Within DFT-r2SCAN, a defect pair of a Mg dopant on an In site and antisite P on the In sublattice in zinc-blende InP (charge -1, C1 symmetry, local vibrational mode: the highest of 14 found about its light atoms) (remark: further local modes may be missing) is found to have a kinetic energy distribution (KED) fraction for the P atom in the defect of 0.54, a proportion of the vibrational mode's kinetic energy localised on one phosphorus atom 2.23 Å from the defect's phosphorus of 0.30, a proportion of the vibrational mode's kinetic energy localised on one phosphorus atom 2.26 Å from the defect's phosphorus of 0.12 and a tilt of the defect P atom's oscillation direction away from ⟨110⟩ of 12 °.

Within DFT-r2SCAN, a defect pair of a Be dopant on a Ga site and a Te dopant on an As site in cubic GaAs (charge 0, C3v symmetry, local vibrational mode: the 2nd highest of 2) is found to have a kinetic energy distribution (KED) fraction for the Be atom in the defect of 0.94 and a tilt of the defect Be atom's oscillation direction away from ⟨111⟩ of 0 °.

Within DFT-r2SCAN, a defect pair of a H interstitial and a H interstitial in rhombohedral perovskite AlLaO3 (charge 0, Ci symmetry, local vibrational mode: the 3rd highest of 5, mainly a rattling of the whole H2 molecule) is found to have a mode kinetic energy fraction on one of the two defect H atoms of 0.50, a proportion of the vibrational mode's kinetic energy carried by the other atom of the defect's H pair of 0.49 and an angle between the c axis and the displacement of one of the two H atoms in the defect of 60 °.

Within DFT-r2SCAN, a defect pair of a Li dopant on a Zn site and a H interstitial in cubic ZnSe (charge 0, C3v symmetry, local vibrational mode: the 3rd highest of 3, a bend or wag of H across its bond to Se, 2-fold degenerate) (remark: the cell may be too small; less sure, as it changed much with one k-point) is found to have a kinetic energy distribution (KED) fraction for the H atom in the defect of 0.84, a kinetic energy distribution (KED) fraction for the Li atom in the defect of 0.09 and a fractional contribution to the mode kinetic energy from a Se neighbour 1.47 Å away from the H of the defect of 0.03.

N on S's site next to a vacancy of W in 2H-WS2 (space group P63/mmc) (2H polytype, at the measured lattice, charge 0, Cs symmetry, local vibrational mode: the 2nd highest of 2) was studied in DFT-r2SCAN, where its kinetic energy distribution (KED) fraction for the N atom in the defect equals 0.86, its normalized kinetic energy distribution (KED) weight in the mode for a neighboring S atom 1.81 Å away from the defect's N equals 0.04, its fractional contribution to the mode kinetic energy from a W neighbour 2.05 Å away from the N of the defect equals 0.03, its fractional contribution to the mode kinetic energy from a W neighbour 2.02 Å away from the N of the defect equals 0.02 and its angle of the mode eigenvector to the crystallographic c axis at the defect's nitrogen atom equals 89 °.

A defect pair of a Ga dopant on a Sn site and a N dopant on an O site in cassiterite (SnO2) (charge +4, C1 symmetry, local vibrational mode: the 3rd highest of 4 found about its light atoms) was studied in DFT-r2SCAN (remark: may lie within the host's longitudinal optical band), where its normalized kinetic energy distribution (KED) weight in the mode for a neighboring O atom 1.26 Å away from the defect's N equals 0.42, its normalized kinetic energy distribution (KED) weight in the mode for a neighboring O atom 1.27 Å away from the defect's N equals 0.42 and its kinetic energy distribution (KED) fraction for the N atom in the defect equals 0.15.

A defect pair of a P dopant on a Si site and the Si vacancy in 3C-SiC (3C polytype, charge -1, Cs symmetry, local vibrational mode: the 2nd highest of 3, mostly of atoms other than the defect's P, in a phonon gap) was studied in DFT-r2SCAN, where its squared amplitude of the normalized mass-weighted eigenvector on a C atom 1.85 Å from the defect P, largest of 3 such values equals 0.32, its mode KE fraction on one C at 1.85 Å from defect P (2nd highest of 3 values) equals 0.23 and its 3rd largest fractional contribution to the mode kinetic energy among the 3 C neighbors 1.85 Å away from the P of the defect equals 0.18.

A defect pair of a C dopant on an Al site and a La dopant on an Al site in alpha-Al2O3 (charge +1, C1 symmetry, local vibrational mode: the 3rd highest of 3, mostly of atoms other than the defect's C) was studied in DFT-r2SCAN, where its mode kinetic energy fraction on O at 1.30 Å from the defect C atom (higher value of 2 such neighbors) equals 0.34, its fraction of the mode's kinetic energy on an O atom 1.30 Å from the defect's C (smaller fraction of 2 such atoms) equals 0.33 and its normalized kinetic energy distribution (KED) weight in the mode for a neighboring O atom 1.28 Å away from the defect's C equals 0.32.

Within DFT-r2SCAN, a defect pair of a C dopant on an O site and a C dopant on an O site in ferroelectric orthorhombic HfO2 (charge 0, at a 4-fold site of O, C1 symmetry, local vibrational mode: the highest of 2, mainly a stretch of C-C) is found to have a mode kinetic energy fraction on one of the two defect C atoms of 0.51 and a proportion of the vibrational mode's kinetic energy carried by the other atom of the defect's C pair of 0.48.

Within DFT-r2SCAN, interstitial P in zinc-blende GaP (space group F-43m) (charge -1, C2 symmetry, local vibrational mode: the 4th highest of 4 found about its light atoms, in a phonon gap) is found to have a kinetic energy distribution (KED) fraction for the P atom in the defect of 0.21, a proportion of the vibrational mode's kinetic energy localised on one phosphorus atom 2.12 Å from the defect's phosphorus of 0.18, a fractional contribution to the mode kinetic energy from a Ga neighbour 2.24 Å away from the P of the defect of 0.11, a fractional contribution of a nearby gallium atom to the kinetic energy of the mode (greater of 2 such contributions) of 0.10, a fractional contribution to the mode kinetic energy from a Ga neighbour 2.29 Å away from the P of the defect of 0.10 and a fraction of the mode's kinetic energy on a nearby Ga atom (smaller contribution of 2 such atoms) of 0.08.

A defect pair of a La dopant on a Zr site and a H interstitial in ordered Hf0.5Zr0.5O2 (space group #7) (polar orthorhombic phase, Hf and Zr in alternate (001) planes, charge -2, C1 symmetry, local vibrational mode: the highest of 3) was studied in DFT-r2SCAN, where its kinetic energy distribution (KED) fraction for the H atom in the defect equals 0.98.

A defect pair of a Ti dopant on a Mo site and a H interstitial in molybdenite (MoS2) (space group #194) (2H polytype, at the measured lattice, charge -1, Cs symmetry, local vibrational mode: the 3rd highest of 3, a bend or wag of H across its bond to S) was studied in DFT-r2SCAN (remark: the structure may be metastable in r2SCAN), where its kinetic energy distribution (KED) fraction for the H atom in the defect equals 0.83, its normalized kinetic energy distribution (KED) weight in the mode for a neighboring S atom 1.35 Å away from the defect's H equals 0.13 and its angle of the mode eigenvector to the crystallographic c axis at the defect's hydrogen atom equals 90 °.

A defect pair of an As dopant on a N site and a P dopant on a N site in hexagonal GaN (charge +1, C1 symmetry, local vibrational mode: the 2nd highest of 3, in a phonon gap) was studied in DFT-r2SCAN, where its kinetic energy distribution (KED) fraction for the P atom in the defect equals 0.76, its greater of the fractional contributions to the mode kinetic energy from the 2 Ga neighbours 2.22 Å away from the P of the defect equals 0.15, its mode KE fraction on one Ga at 2.22 Å from defect P (lower of 2 values) equals 0.05 and its angle of the mode eigenvector to the crystallographic c axis at the defect's phosphorus atom equals 55 °.

A defect pair of a Li dopant on a Zn site and a Si dopant on a Zn site in B4 ZnO (charge +1, Cs symmetry, local vibrational mode: the 6th highest of 8 found about its light atoms, in a phonon gap) was studied in DFT-r2SCAN (remark: further local modes may be missing), where its normalized kinetic energy distribution (KED) weight in the mode for a neighboring O atom 1.95 Å away from the defect's Li equals 0.30, its kinetic energy distribution (KED) fraction for the Li atom in the defect equals 0.14, its normalized kinetic energy distribution (KED) weight in the mode for a neighboring O atom 1.93 Å away from the defect's Li equals 0.11, its kinetic energy distribution (KED) fraction for one zinc atom in the vicinity of the defect equals 0.06 and its normalized kinetic energy distribution (KED) weight in the mode for a neighboring O atom 1.92 Å away from the defect's Li equals 0.04.

A defect pair of a P dopant on a Ge site and an Y dopant on a Ge site in alpha-quartz GeO2 (space group #152) (charge 0, C1 symmetry, local vibrational mode: the 9th highest of 9, in a phonon gap) was studied in DFT-r2SCAN, where its kinetic energy distribution (KED) fraction for the P atom in the defect equals 0.19, its normalized kinetic energy distribution (KED) weight in the mode for a neighboring O atom 1.54 Å away from the defect's P equals 0.15, its mode kinetic energy fraction on O at 1.56 Å from the defect P atom (higher value of 2 such neighbors) equals 0.12, its fraction of the mode's kinetic energy on an O atom 1.56 Å from the defect's P (smaller fraction of 2 such atoms) equals 0.11, its normalized kinetic energy distribution (KED) weight in the mode for a neighboring O atom 1.49 Å away from the defect's P equals 0.11 and its fractional contribution of a nearby germanium atom to the kinetic energy of the mode (greater of 2 such contributions) equals 0.08.